Simulation summary

| Compound | Symmetry | Method | Reflectivity (450 nm) [%] | Reflectivity (550 nm) [%] | Reflectivity (633 nm) [%] | Reflectivity (650 nm) [%] |
|---|---|---|---|---|---|---|
| Y5PtS4 | I4/mmm, #139 | r2SCAN | 19 | 40 | 57 | 60 |
| Y2Cu3AuGa4 | P-4m2 | r2SCAN | 47 | 51 | 66 | 68 |
| Zr4ZnSnC2 | P-6m2, #187 | r2SCAN | 40 | 48 | 51 | 51 |
| Mg2PdSn | P4/mmm, #123 | r2SCAN | 62 | 83 | 87 | 87 |
| Y3Mg3N | Fd-3m, #227 | r2SCAN | 47 | 46 | 56 | 58 |
| GeSb4Se4 | P-3m1 | r²SCAN+rVV10 | 61 | 63 | 60 | 60 |
| Mg3Rh2 | I4/mmm, #139 | r2SCAN | 51 | 54 | 56 | 58 |
| MgAgZn4 | F-43m | r2SCAN | 75 | 75 | 69 | 69 |
| Li4RhH5 | I4/mmm, #139 | r2SCAN | 11 | 25 | 37 | 41 |
| Pt2NiAl | Cmmm, #65 | r2SCAN | 53 | 58 | 59 | 59 |
| VZn | Cmme, #67 | r2SCAN | 57 | 56 | 53 | 53 |
| MgCoP | P4/nmm, #129 | r2SCAN | 38 | 33 | 40 | 42 |
| Pd4Pt3In | C2/m, #12 | r2SCAN | 61 | 66 | 69 | 69 |
| PtBi3 | Im-3, #204 | r²SCAN+rVV10 | 58 | 59 | 64 | 64 |
| SrPd3Ag9 | C2/m, #12 | r2SCAN | 49 | 56 | 64 | 66 |
| Ca2Pd2Ag3 | C2/m | r2SCAN | 47 | 50 | 54 | 56 |
| Ca6MgAg5 | P2/m, #10 | r2SCAN | 49 | 62 | 67 | 66 |
| BaCu | R-3m | r²SCAN+rVV10 | 38 | 53 | 70 | 70 |
| Y5Rh4Au | P4/mmm, #123 | r2SCAN | 35 | 39 | 60 | 62 |
| ScZr2Ni3 | P4/mmm, #123 | r2SCAN | 40 | 43 | 44 | 45 |
| BaAl2Ge2 | I4/mmm, #139 | r2SCAN | 53 | 54 | 54 | 54 |
| ScAu | Pnma, #62 | r2SCAN | 40 | 49 | 52 | 53 |
| VZn3 | P4/mmm, #123 | r2SCAN | 45 | 54 | 53 | 53 |
| Pt6InSn | P4/mmm, #123 | r2SCAN | 60 | 66 | 64 | 64 |
| FePtAl | Cmcm, #63 | r2SCAN | 47 | 55 | 61 | 62 |
| CsUSeS | R3m | r²SCAN+rVV10 | 16 | 12 | 11 | 11 |
| TaMoIrPt | Pmmm, #47 | r2SCAN | 58 | 58 | 57 | 57 |
| RhHf2N2 | I4/mmm, #139 | r2SCAN | 25 | 28 | 39 | 42 |
| Ni8GaP2 | P-1 | r2SCAN | 48 | 52 | 55 | 56 |
| ordered ScIn0.5Al0.5 | I4/mmm, #139 | r2SCAN | 48 | 47 | 50 | 50 |
| Sc5CoIr4 | P4/mmm | r2SCAN | 37 | 49 | 61 | 63 |
| WC-type VN | - | r2SCAN | 55 | 51 | 49 | 49 |